reaction C₃F₈(g) → C₂F₅(g) + CF₃(g), parent molecule: octafluoropropane | r2SCAN-D4//ωB97X-D3(BJ) (remark: not checked against measurements) | BDE(0 K): 3.59 eV
fivefold site on the (100) surface of ScF₃, reaction Sc(py)* + 3 F* → Sc vacancy + ScF3(py)(g) (py = pyridine) at a top Sc atom (originally bonded to 5 F), surface area of 1.62 nm² per cell | ωB97M-V//r2SCAN+rVV10 (remark: not checked against measurements; the vacancy's form may be peculiar to r2SCAN+rVV10) | energy required for desorption of the etch product: 5.71 eV
hydroxylated alpha-phase Al₂O₃ (0001) with 15.3 × 10¹⁴ bridging OH groups per cm², Cl atom (bonded to In; accepting an H bond from O; one of 3 alike) of intact adsorbed InCl3, 0.73 nm⁻² coverage | PBEsol ΔSCF on r2SCAN+rVV10 geometries (remark: its lab check passed, but had no case like this) | Cl 2p3/2 core-level binding energy (CLBE, from the surface's pre-adsorption vacuum level, aligned to one measured peak): 202.50 eV
a-SiC:H with 42 at.% H (modeled as Si₄₀C₄₄H₆₀), one Ar atom, most stable location in one simulation box, center-to-nearest-atom distance in undisturbed glass: 2.26 Å, shortest contact: Ar···H 2.44 Å | r2SCAN+rVV10 (remark: not checked against measurements; the glass is a bond-switching model) | E_sol (vs. free gas, < 0 if bound): 0.02 eV | change in zero-point energy on dissolution: 0.02 eV
α-cristobalite SiO₂(101) terminated by 4.9 non-geminal single silanol groups per nm², reaction O-Ta(NMe2)4* + H → O-Ta(NMe2)3* + HNMe2 (ligand's removal by a hydrogen atom; following O-H* + Ta(NMe2)5 → O-Ta(NMe2)4* + HNMe2; the grafted Ta is bonded to one O of the surface), A = 1.63 nm² per surface cell | RPBE//r2SCAN+rVV10 (remark: not checked against measurements) | energy of the separated products relative to the separated reactants, at the best site found: -2.03 eV
reaction Cu(dmap)2* → Cu(dmap)* + dmap* on Al-terminated θ-CuAl2(001) precovered with 3.8 CH3 per nm², 1.83 nm² cell, dmap: 1-dimethylamino-2-propoxide | harmonic transition-state theory on rev-vdW-DF2 (remark: this method missed its lab check on clean surfaces' barriers; the saddle has no imaginary mode on a rigid slab; the surface itself rearranges; the layer rearranges into a higher form than its reference, and a lower one may exist; the search may have missed a lower arrangement of the layer; may be too fast, as any rise to the separated fragments isn't counted) | log10 γ (reaction probability per gas-phase collision with the surface, no blocking by the layer, 300 °C): 0.0
reaction RuFCl₃(g) + e⁻ → RuCl₃⁺(g) + F⁻(g) + e⁻ | CCSD(T)//ωB97X-D3(BJ) (remark: not checked against measurements; some of this molecule's thresholds have a large triples correction; a ground state's spin is unsure) | thermodynamic energy threshold E_thr at 0 K: 9.35 eV
decomposition of adsorbed SiHN(C(CH₃)(NCH₃))(CH₃) to adsorbed N,N'-dimethylacetamidinate and adsorbed SiH over Ru(101̄5), Me-amd: N,N'-dimethylacetamidinate | RPBE//rev-vdW-DF2 (remark: a lower path, on which other bonds change too, may exist) | forward activation barrier from the adsorbed reactant: 0.84 eV
HfZrO₄ [No. 65], point defect Sb_Hf | HSE06 (remark: this method missed its lab check) | highest stable charge state: 1 e | minimum stable charge q_min: -1 e
underdense amorphous InGaZnO₄ of density 5.24 g/cm³, O atom (neighbours Ga at 1.85 Å (which has 4 O), In at 2.16 Å (6 O), In at 2.24 Å (6 O), Zn at 2.30 Å (4 O); 2.74 Å from the defect) at interstitial H (charge 0; as H on metal; nearest metals Zn at 1.8 Å, In at 2.7 Å, In at 3.0 Å, Zn at 3.4 Å and Zn at 3.5 Å) | HSE06 on r2SCAN geometries (remark: a learned potential made the glass; this form is never the stable one in HSE06) | site-projected s spin magnetisation (PAW sphere): 0.003 electrons | p-electron spin moment of the atom within its PAW sphere: 0.054 electrons
CH₃N(CH₃)CH₂C on Al/Ni-terminated NiAl(110) | r2SCAN+rVV10//rev-vdW-DF2 (remark: the same calculation in rev-vdW-DF2 missed its lab check) | formation energy referenced to gas-phase CH₄, NH₃ and H₂: 4.14 eV
EtSH adsorbed on bare hexagonal La2O3(0001), coverage 0.83 × 10¹⁴ cm⁻², molecular state | r2SCAN+rVV10 (remark: not checked against measurements; at best metastable, as a reacted form is lower in r2SCAN+rVV10) | electronic adsorption energy ΔE_ads, exothermic negative: -0.61 eV
the aqueous reaction HF + [B(OH)4]⁻ → H2O + [BF(OH)3]⁻, undissociated molecules at 1 mol/L in pure water, no explicit solvent | ωB97M-V/SMD//B3LYP-D4 (remark: ωB97M-V favors borates' fluorination far too much, to judge by measurements; the continuum hydrates HF too weakly) | ΔG_rxn at 25 °C: -56.5 kJ mol⁻¹ | ΔE_rxn (electronic): -64.0 kJ mol⁻¹
aqueous cleavage of the Si-O bond of Si(OSi(OH)3)(OH)2-OSi(OH)3 (a cluster model of SiO2) by HF with H3O⁺, 3 more waters included explicitly, 1 mol dm⁻³ etchant with its components already associated, proceeds associatively | ωB97M-V/SMD//B3LYP-D4 (remark: this method missed its lab check) | ΔE(IM3, adduct) relative to separated reactants: -51.5 kJ mol⁻¹ | E_elec rel. to isolated reactants (TS4, Si-O breaking): -48.7 kJ mol⁻¹ | relative electronic energy of the product complex (separated reactants set to zero): -80.6 kJ mol⁻¹
amorphous In-Ga-Zn oxide (In:Ga:Zn = 4:2:3), Zn atom (bonded to 4 O at 1.92 to 2.11 Å), defect-free, quenched sample 6 | HSE06 on r2SCAN geometries (remark: such values missed their lab check; a learned potential made the glass) | ⁶⁷Zn C_Q: 52.0 MHz
[TiOCl₂(H₂O)₃] in water, distorted octahedral singlet complex | ωB97M-V/SMD//B3LYP-D4 with no outer waters (remark: a structure keeps a stray imaginary mode) | E_HOMO: -10.181 eV | E_LUMO (possibly a diffuse state): 0.078 eV | continuum solvation free energy ΔG_solv: -198.2 kJ mol⁻¹ | electric dipole moment (μ): 17.08 D
[NbOF₂(OH)₃]²⁻ dianion in the aqueous phase, S = 0 state in an octahedral environment | B3LYP-D4/C-PCM with no outer waters | internuclear distance between the most positively charged H and the O bonded to it: 0.968 angstrom | zero-point energy correction: 114.9 kJ mol⁻¹ | CN of Nb: 6
amorphous HfO2 on amorphous In3GaZn2O8, mean line of the regular Hf atoms inside the amorphous HfO2 in a stack | HSE06 ΔSCF (remark: one small model of the interface) | Hf 4f core-electron binding energy shift (ΔCEBE) from gas-phase HfF₄ (vacuum-level reference) to the solid (amorphous In₃GaZn₂O₈ VBM reference): -11.35 eV
amorphous oxide with a metal composition of In:Ga:Zn = 3:1:2, O atom (bonded to 3 In and 1 Zn; 2.93 Å from the defect) at an O vacancy holding one H (charge -1; as H on metal; the missing O was bonded to 2 In and 2 Zn; nearest metals In at 1.3 Å, In at 1.7 Å, In at 2.8 Å, Zn at 3.8 Å and Ga at 3.8 Å) | HSE06 on r2SCAN geometries (remark: such values missed their lab check; a learned potential made the glass; metals trap two of the electrons, and in HSE06 such forms are almost never as stable as charge +1) | nuclear quadrupole coupling constant C_Q of ¹⁷O: 1.00 MHz
gas-phase dissociative electron attachment e⁻ + Y(OMe)3 → Y(OMe)2 + OCH3⁻ | r2SCAN-D4//ωB97X-D3(BJ) (remark: not checked against measurements) | thermodynamic energy threshold E_thr at 0 K: 3.10 eV
diamond cubic Si [Fd-3m], O on Si's site | r2SCAN with HSE06 band edges (remark: a less sure level) | zero-phonon line (ZPL) for hole capture at q = -1: 0.89 eV | structural relaxation energy after a defect of charge -1 captures a hole: 0.17 eV | mean phonon energy Eph for capture of a hole by the -1 charge state: 28 meV | classical barrier for nonradiative hole capture in charge state -1: 0.79 eV | free-to-bound emission linewidth at room temperature (hole capture in charge state -1): 0.23 eV
ZrO₂:Ge (6.25 cat%) in the monoclinic P21/c phase, Zr₃₀Ge₂O₆₄ SQS supercell, one configuration, matched to the polar phase's (111) plane at +3% biaxial strain, own lowest-energy orientation | LDA (remark: not checked against measurements) | mean static dielectric constant at fixed strain: 21.0 | clamped out-of-plane static dielectric constant, long axis tilted ~55° and 2-fold axis ~55° from the film normal, the normal lying within the obtuse angle: 20.8 | one third of the trace of the optical dielectric tensor: 5.41 | ε_min^S (static, smallest principal value): 17.3 | ε2^S (static, ε1^S ≤ ε2^S ≤ ε3^S, principal values): 22.0 | greatest principal value of the static relative permittivity tensor at zero strain change: 23.9
clean Cu(111), HCOOH adsorbed, A = 0.88 nm² per cell | transition-state theory on optB88-vdW//r2SCAN+rVV10 (remark: not checked against measurements) | Arrhenius activation energy of molecular desorption at 250 °C: 0.37 eV | log10(k_des/s⁻¹) for molecular desorption at 150 °C: 11.5 | log10(k_des/s⁻¹) for molecular desorption at 250 °C: 12.4 | log10(k_des/s⁻¹) for molecular desorption at 350 °C: 13.0
N dopant at the O site of amorphous In-Zn-O with cation ratio In:Zn = 1:3, at an O position whose bonds measured 1.99 and 2.02 Å to Zn and 2.13 and 2.30 Å to In before the defect was created | DD-PBE0 (remark: a learned potential made the glass; not checked against measurements, and a related check on crystals missed; one site in one model) | O vacancy filling energy relative to ½N₂ (q = 0 empty, q = -1 filled, EF at the CBM, negative if exothermic): 0.01 eV | O vacancy filling energy relative to ½N₂ (q = +2 empty, q = -1 filled, EF at the CBM, negative if exothermic): -0.33 eV